Relaxed structures from a DFT study of adsorbed atomic B on the (111) surface of Cu (Fm-3m); unreconstructed, with the B step (close-packed, with a triangular microfacet), on the vicinal (332) surface with terraces 11.7 Å wide, one B per 7.6 Å of step

They can include metastable forms, forms that only their symmetry keeps from distorting, and reference structures, such as a clean host or a free molecule. Many lattices were held, and may come from another functional.

A slab (1 B and 81 Cu atoms), relaxed in PBEsol with the first 39 atoms held:
82
Lattice="7.5721 0 0 0 11.8387 0 0 0 23.9" pbc="T T F"
Cu 1.262 7.534 5.503
Cu 3.786 7.534 5.503
Cu 6.31 7.534 5.503
Cu 0 9.686 5.884
Cu 2.524 9.686 5.884
Cu 5.048 9.686 5.884
Cu 1.262 0 6.264
Cu 3.786 0 6.264
Cu 6.31 0 6.264
Cu 0 2.152 6.645
Cu 2.524 2.152 6.645
Cu 5.048 2.152 6.645
Cu 1.262 4.305 7.025
Cu 3.786 4.305 7.025
Cu 6.31 4.305 7.025
Cu 0 6.457 7.406
Cu 2.524 6.457 7.406
Cu 5.048 6.457 7.406
Cu 1.262 8.61 7.786
Cu 3.786 8.61 7.786
Cu 6.31 8.61 7.786
Cu 0 10.762 8.167
Cu 2.524 10.762 8.167
Cu 5.048 10.762 8.167
Cu 1.262 1.076 8.547
Cu 3.786 1.076 8.547
Cu 6.31 1.076 8.547
Cu 0 3.229 8.928
Cu 2.524 3.229 8.928
Cu 5.048 3.229 8.928
Cu 1.262 5.381 9.308
Cu 3.786 5.381 9.308
Cu 6.31 5.381 9.308
Cu 0 7.534 9.689
Cu 2.524 7.534 9.689
Cu 5.048 7.534 9.689
Cu 1.262 9.686 10.069
Cu 3.786 9.686 10.069
Cu 6.31 9.686 10.069
Cu 2.526 0.001 10.436
Cu 5.048 0 10.44
Cu 7.57 0.001 10.436
Cu 3.787 2.15 10.813
Cu 6.309 2.15 10.813
Cu 1.262 2.151 10.81
Cu 0.001 4.314 11.185
Cu 2.523 4.314 11.185
Cu 5.048 4.31 11.184
Cu 1.262 6.46 11.596
Cu 3.786 6.452 11.58
Cu 6.31 6.452 11.58
Cu 0.002 8.595 11.967
Cu 2.522 8.595 11.967
Cu 5.048 8.6 11.966
Cu 1.262 10.756 12.319
Cu 3.786 10.758 12.33
Cu 6.31 10.758 12.33
Cu 0.002 1.068 12.704
Cu 2.522 1.068 12.704
Cu 5.048 1.063 12.718
Cu 1.262 3.241 13.053
Cu 3.786 3.242 13.051
Cu 6.31 3.242 13.051
Cu 0.005 5.44 13.5
Cu 2.519 5.44 13.5
Cu 5.048 5.418 13.486
Cu 3.802 7.524 13.867
Cu 6.294 7.524 13.867
Cu 1.262 7.575 13.929
Cu 2.621 9.648 14.236
Cu 7.475 9.648 14.236
Cu 5.048 9.684 14.224
Cu 3.782 11.834 14.618
Cu 6.314 11.834 14.618
Cu 1.262 0.082 14.65
Cu 5.048 2.134 14.943
Cu 2.534 2.166 14.946
Cu 7.562 2.166 14.946
Cu 1.262 4.264 15.249
Cu 3.792 4.26 15.247
Cu 6.304 4.26 15.247
B 1.262 10.176 15.459

A slab (1 B and 81 Cu atoms), relaxed in PBEsol with the first 39 atoms held:
82
Lattice="7.5721 0 0 0 11.8387 0 0 0 23.9" pbc="T T F"
Cu 1.262 7.534 5.503
Cu 3.786 7.534 5.503
Cu 6.31 7.534 5.503
Cu 0 9.686 5.884
Cu 2.524 9.686 5.884
Cu 5.048 9.686 5.884
Cu 1.262 0 6.264
Cu 3.786 0 6.264
Cu 6.31 0 6.264
Cu 0 2.152 6.645
Cu 2.524 2.152 6.645
Cu 5.048 2.152 6.645
Cu 1.262 4.305 7.025
Cu 3.786 4.305 7.025
Cu 6.31 4.305 7.025
Cu 0 6.457 7.406
Cu 2.524 6.457 7.406
Cu 5.048 6.457 7.406
Cu 1.262 8.61 7.786
Cu 3.786 8.61 7.786
Cu 6.31 8.61 7.786
Cu 0 10.762 8.167
Cu 2.524 10.762 8.167
Cu 5.048 10.762 8.167
Cu 1.262 1.076 8.547
Cu 3.786 1.076 8.547
Cu 6.31 1.076 8.547
Cu 0 3.229 8.928
Cu 2.524 3.229 8.928
Cu 5.048 3.229 8.928
Cu 1.262 5.381 9.308
Cu 3.786 5.381 9.308
Cu 6.31 5.381 9.308
Cu 0 7.534 9.689
Cu 2.524 7.534 9.689
Cu 5.048 7.534 9.689
Cu 1.262 9.686 10.069
Cu 3.786 9.686 10.069
Cu 6.31 9.686 10.069
Cu 0 -0.001 10.43
Cu 2.522 11.835 10.44
Cu 5.05 11.835 10.44
Cu 1.262 2.153 10.81
Cu 3.786 2.156 10.803
Cu 6.31 2.153 10.81
Cu 0 4.311 11.19
Cu 2.523 4.313 11.187
Cu 5.049 4.313 11.187
Cu 1.263 6.448 11.582
Cu 6.309 6.448 11.582
Cu 3.786 6.455 11.58
Cu 0 8.593 11.957
Cu 2.522 8.601 11.969
Cu 5.05 8.601 11.969
Cu 1.257 10.759 12.333
Cu 3.786 10.751 12.346
Cu 6.315 10.759 12.333
Cu 0 1.064 12.697
Cu 2.527 1.08 12.691
Cu 5.045 1.08 12.691
Cu 1.259 3.234 13.06
Cu 6.313 3.234 13.06
Cu 3.786 3.251 13.051
Cu 0 5.425 13.501
Cu 2.526 5.433 13.499
Cu 5.046 5.433 13.499
Cu 1.268 7.531 13.867
Cu 6.304 7.531 13.867
Cu 3.786 7.563 13.866
Cu 0 9.614 14.244
Cu 2.519 9.692 14.25
Cu 5.053 9.692 14.25
Cu 1.337 0.036 14.63
Cu 3.786 0.012 14.587
Cu 6.235 0.036 14.63
Cu 2.54 2.159 14.946
Cu 5.032 2.159 14.946
Cu 0 2.112 14.985
Cu 1.259 4.246 15.249
Cu 6.313 4.246 15.249
Cu 3.786 4.272 15.254
B 0 10.941 15.63

A slab (1 B and 81 Cu atoms), relaxed in PBEsol with the first 39 atoms held:
82
Lattice="7.5721 0 0 0 11.8387 0 0 0 23.9" pbc="T T F"
Cu 1.262 7.534 5.503
Cu 3.786 7.534 5.503
Cu 6.31 7.534 5.503
Cu 0 9.686 5.884
Cu 2.524 9.686 5.884
Cu 5.048 9.686 5.884
Cu 1.262 0 6.264
Cu 3.786 0 6.264
Cu 6.31 0 6.264
Cu 0 2.152 6.645
Cu 2.524 2.152 6.645
Cu 5.048 2.152 6.645
Cu 1.262 4.305 7.025
Cu 3.786 4.305 7.025
Cu 6.31 4.305 7.025
Cu 0 6.457 7.406
Cu 2.524 6.457 7.406
Cu 5.048 6.457 7.406
Cu 1.262 8.61 7.786
Cu 3.786 8.61 7.786
Cu 6.31 8.61 7.786
Cu 0 10.762 8.167
Cu 2.524 10.762 8.167
Cu 5.048 10.762 8.167
Cu 1.262 1.076 8.547
Cu 3.786 1.076 8.547
Cu 6.31 1.076 8.547
Cu 0 3.229 8.928
Cu 2.524 3.229 8.928
Cu 5.048 3.229 8.928
Cu 1.262 5.381 9.308
Cu 3.786 5.381 9.308
Cu 6.31 5.381 9.308
Cu 0 7.534 9.689
Cu 2.524 7.534 9.689
Cu 5.048 7.534 9.689
Cu 1.262 9.686 10.069
Cu 3.786 9.686 10.069
Cu 6.31 9.686 10.069
Cu 0.001 0.001 10.435
Cu 2.523 0.001 10.435
Cu 5.048 0.002 10.442
Cu 1.262 2.158 10.806
Cu 3.786 2.161 10.815
Cu 6.31 2.161 10.815
Cu 2.526 4.32 11.199
Cu 5.048 4.322 11.195
Cu 7.57 4.32 11.199
Cu 1.262 6.464 11.573
Cu 3.789 6.467 11.583
Cu 6.307 6.467 11.583
Cu 2.526 8.61 11.957
Cu 5.048 8.601 11.978
Cu 7.571 8.61 11.957
Cu 1.262 10.755 12.33
Cu 3.789 10.761 12.325
Cu 6.307 10.761 12.325
Cu 2.526 1.071 12.695
Cu 5.048 1.08 12.7
Cu 7.57 1.071 12.695
Cu 1.262 3.226 13.06
Cu 3.785 3.244 13.068
Cu 6.311 3.244 13.068
Cu 2.553 5.445 13.497
Cu 5.048 5.44 13.498
Cu 7.543 5.445 13.497
Cu 3.785 7.582 13.896
Cu 6.311 7.582 13.896
Cu 1.262 7.664 13.906
Cu 2.533 9.746 14.223
Cu 5.048 9.713 14.226
Cu 7.563 9.746 14.223
Cu 1.262 0.011 14.595
Cu 3.799 0.006 14.59
Cu 6.297 0.006 14.59
B 1.262 6.037 14.937
Cu 2.532 2.103 14.953
Cu 5.048 2.146 14.954
Cu 7.564 2.103 14.953
Cu 1.262 4.152 15.343
Cu 3.778 4.251 15.27
Cu 6.318 4.251 15.27

A slab (1 B and 81 Cu atoms), relaxed in PBEsol with the first 39 atoms held:
82
Lattice="7.5721 0 0 0 11.8387 0 0 0 23.9" pbc="T T F"
Cu 1.262 7.534 5.503
Cu 3.786 7.534 5.503
Cu 6.31 7.534 5.503
Cu 0 9.686 5.884
Cu 2.524 9.686 5.884
Cu 5.048 9.686 5.884
Cu 1.262 0 6.264
Cu 3.786 0 6.264
Cu 6.31 0 6.264
Cu 0 2.152 6.645
Cu 2.524 2.152 6.645
Cu 5.048 2.152 6.645
Cu 1.262 4.305 7.025
Cu 3.786 4.305 7.025
Cu 6.31 4.305 7.025
Cu 0 6.457 7.406
Cu 2.524 6.457 7.406
Cu 5.048 6.457 7.406
Cu 1.262 8.61 7.786
Cu 3.786 8.61 7.786
Cu 6.31 8.61 7.786
Cu 0 10.762 8.167
Cu 2.524 10.762 8.167
Cu 5.048 10.762 8.167
Cu 1.262 1.076 8.547
Cu 3.786 1.076 8.547
Cu 6.31 1.076 8.547
Cu 0 3.229 8.928
Cu 2.524 3.229 8.928
Cu 5.048 3.229 8.928
Cu 1.262 5.381 9.308
Cu 3.786 5.381 9.308
Cu 6.31 5.381 9.308
Cu 0 7.534 9.689
Cu 2.524 7.534 9.689
Cu 5.048 7.534 9.689
Cu 1.262 9.686 10.069
Cu 3.786 9.686 10.069
Cu 6.31 9.686 10.069
Cu 0 0.002 10.435
Cu 2.525 0.002 10.442
Cu 5.048 0.002 10.442
Cu 1.264 2.158 10.814
Cu 3.786 2.159 10.824
Cu 6.309 2.158 10.814
Cu 0 4.316 11.184
Cu 2.525 4.313 11.191
Cu 5.047 4.313 11.191
Cu 1.261 6.45 11.58
Cu 3.786 6.457 11.575
Cu 6.311 6.45 11.58
Cu 0 8.593 11.961
Cu 2.522 8.594 11.959
Cu 5.05 8.594 11.959
Cu 1.263 10.756 12.327
Cu 3.786 10.758 12.328
Cu 6.309 10.756 12.327
Cu 0 1.077 12.692
Cu 2.521 1.087 12.717
Cu 5.051 1.087 12.717
Cu 3.786 3.246 13.084
Cu 1.255 3.258 13.066
Cu 6.317 3.258 13.066
Cu 0 5.444 13.502
Cu 2.529 5.446 13.491
Cu 5.043 5.446 13.491
Cu 1.264 7.557 13.877
Cu 3.786 7.56 13.869
Cu 6.308 7.557 13.877
Cu 0 9.685 14.218
Cu 2.528 9.691 14.22
Cu 5.044 9.691 14.22
Cu 3.786 0.002 14.585
Cu 1.272 11.796 14.582
Cu 6.3 11.796 14.582
Cu 0 2.013 14.964
Cu 2.508 2.136 14.988
Cu 5.064 2.136 14.988
Cu 1.29 4.327 15.304
Cu 3.786 4.27 15.256
Cu 6.282 4.327 15.304
B 0 3.334 16.334

A slab (1 B and 81 Cu atoms), relaxed in PBEsol with the first 39 atoms held:
82
Lattice="7.5721 0 0 0 11.8387 0 0 0 23.9" pbc="T T F"
Cu 1.262 7.534 5.503
Cu 3.786 7.534 5.503
Cu 6.31 7.534 5.503
Cu 0 9.686 5.884
Cu 2.524 9.686 5.884
Cu 5.048 9.686 5.884
Cu 1.262 0 6.264
Cu 3.786 0 6.264
Cu 6.31 0 6.264
Cu 0 2.152 6.645
Cu 2.524 2.152 6.645
Cu 5.048 2.152 6.645
Cu 1.262 4.305 7.025
Cu 3.786 4.305 7.025
Cu 6.31 4.305 7.025
Cu 0 6.457 7.406
Cu 2.524 6.457 7.406
Cu 5.048 6.457 7.406
Cu 1.262 8.61 7.786
Cu 3.786 8.61 7.786
Cu 6.31 8.61 7.786
Cu 0 10.762 8.167
Cu 2.524 10.762 8.167
Cu 5.048 10.762 8.167
Cu 1.262 1.076 8.547
Cu 3.786 1.076 8.547
Cu 6.31 1.076 8.547
Cu 0 3.229 8.928
Cu 2.524 3.229 8.928
Cu 5.048 3.229 8.928
Cu 1.262 5.381 9.308
Cu 3.786 5.381 9.308
Cu 6.31 5.381 9.308
Cu 0 7.534 9.689
Cu 2.524 7.534 9.689
Cu 5.048 7.534 9.689
Cu 1.262 9.686 10.069
Cu 3.786 9.686 10.069
Cu 6.31 9.686 10.069
Cu 0 11.827 10.445
Cu 2.524 11.827 10.449
Cu 5.048 11.827 10.449
Cu 1.265 2.136 10.811
Cu 3.786 2.144 10.815
Cu 6.307 2.136 10.811
Cu 0 4.269 11.131
Cu 2.526 4.306 11.182
Cu 5.046 4.306 11.182
Cu 1.275 6.47 11.546
Cu 6.297 6.47 11.546
Cu 3.786 6.468 11.565
Cu 0 8.567 12.008
Cu 2.508 8.578 12.009
Cu 5.064 8.578 12.009
Cu 1.261 10.738 12.345
Cu 3.786 10.738 12.345
Cu 6.311 10.738 12.345
Cu 0 1.065 12.712
Cu 2.526 1.063 12.71
Cu 5.046 1.063 12.71
Cu 1.272 3.229 13.058
Cu 3.786 3.236 13.061
Cu 6.3 3.229 13.058
Cu 0 5.361 13.263
Cu 2.547 5.443 13.451
Cu 5.025 5.443 13.451
Cu 3.786 7.564 13.896
Cu 1.232 7.474 14.068
Cu 6.34 7.474 14.068
Cu 0 9.698 14.247
Cu 2.513 9.694 14.242
Cu 5.059 9.694 14.242
Cu 1.261 0.024 14.602
Cu 3.786 0.014 14.601
Cu 6.311 0.024 14.602
Cu 2.509 2.189 14.95
Cu 5.063 2.189 14.95
Cu 0 2.203 14.95
B 0 6.126 15.072
Cu 3.786 4.288 15.235
Cu 1.227 4.452 15.254
Cu 6.345 4.452 15.254

A slab (1 B and 81 Cu atoms), relaxed in PBEsol with the first 39 atoms held:
82
Lattice="7.5721 0 0 0 11.8387 0 0 0 23.9" pbc="T T F"
Cu 1.262 7.534 5.503
Cu 3.786 7.534 5.503
Cu 6.31 7.534 5.503
Cu 0 9.686 5.884
Cu 2.524 9.686 5.884
Cu 5.048 9.686 5.884
Cu 1.262 0 6.264
Cu 3.786 0 6.264
Cu 6.31 0 6.264
Cu 0 2.152 6.645
Cu 2.524 2.152 6.645
Cu 5.048 2.152 6.645
Cu 1.262 4.305 7.025
Cu 3.786 4.305 7.025
Cu 6.31 4.305 7.025
Cu 0 6.457 7.406
Cu 2.524 6.457 7.406
Cu 5.048 6.457 7.406
Cu 1.262 8.61 7.786
Cu 3.786 8.61 7.786
Cu 6.31 8.61 7.786
Cu 0 10.762 8.167
Cu 2.524 10.762 8.167
Cu 5.048 10.762 8.167
Cu 1.262 1.076 8.547
Cu 3.786 1.076 8.547
Cu 6.31 1.076 8.547
Cu 0 3.229 8.928
Cu 2.524 3.229 8.928
Cu 5.048 3.229 8.928
Cu 1.262 5.381 9.308
Cu 3.786 5.381 9.308
Cu 6.31 5.381 9.308
Cu 0 7.534 9.689
Cu 2.524 7.534 9.689
Cu 5.048 7.534 9.689
Cu 1.262 9.686 10.069
Cu 3.786 9.686 10.069
Cu 6.31 9.686 10.069
Cu 0.004 0.011 10.43
Cu 2.52 0.011 10.43
Cu 5.048 0.021 10.408
Cu 1.262 2.156 10.823
Cu 3.778 2.156 10.817
Cu 6.318 2.156 10.817
Cu 0.004 4.32 11.194
Cu 2.52 4.32 11.194
Cu 5.048 4.304 11.188
Cu 3.788 6.446 11.587
Cu 6.309 6.446 11.587
Cu 1.262 6.469 11.621
Cu 0.003 8.585 11.956
Cu 2.521 8.585 11.956
Cu 5.048 8.604 11.97
Cu 1.262 10.742 12.305
Cu 3.808 10.79 12.273
Cu 6.288 10.79 12.273
Cu 0.022 1.047 12.727
Cu 2.502 1.047 12.727
Cu 5.048 1.093 12.691
Cu 1.262 3.241 13.063
Cu 3.773 3.24 13.058
Cu 6.323 3.24 13.058
Cu 5.048 5.41 13.497
Cu 0.019 5.465 13.523
Cu 2.505 5.465 13.523
Cu 3.806 7.521 13.873
Cu 6.29 7.521 13.873
Cu 1.262 7.704 14.087
Cu 2.741 9.705 14.138
Cu 7.355 9.705 14.138
Cu 5.048 9.703 14.218
Cu 3.806 0.021 14.584
Cu 6.29 0.021 14.584
Cu 1.262 11.628 14.741
Cu 5.048 2.143 14.942
Cu 0.018 2.094 14.951
Cu 2.506 2.094 14.951
Cu 3.776 4.236 15.247
Cu 6.32 4.236 15.247
Cu 1.262 4.226 15.256
B 1.262 9.511 15.256
